Computed values

crystal; case; method; remark; result
(2×1)-reconstructed Si(100) carrying one H on every dimer atom; "etch step (*Si)SiF3 + HCl(g) → *SiH + SiClF3(g) (HCl breaking the last Si-Si back bond; once the site has reacted with 2 HF), 1.18 nm² surface cell"; r2SCAN+rVV10; "other bonds change too; the product probably lies well above its usual form"; zero-point contribution to the reaction energy with reactants and products both at infinite separation 0.06 eV
Si0.5Ge0.5(100)-(2×1) with one F per dimer atom; etch step (*Ge)2(*SiF)GeF + F(g) → (*Ge)(*SiF)GeF2 + *Ge• (F• breaking the Ge-Ge back bond), 1.22 nm² surface cell; r2SCAN+rVV10; "its electronic state is in doubt; one random arrangement of the alloy"; ZPVE correction to ΔE_rxn (product relative to separated reactants) 0.04 eV
α-cristobalite SiO2(101) surface with a single-silanol density of 4.9 nm⁻²; "reaction O-BCl2* + NH3 → O-BCl(NH2)* + HCl (co-reactant's ligand exchange; following O-H* + BCl3 → O-BCl2* + HCl; the grafted B is bonded to one O of the surface), 1.63 nm² surface cell"; r2SCAN+rVV10; other bonds change too; ΔE_ZPE of the overall reaction, from separated reactants to separated products -0.03 eV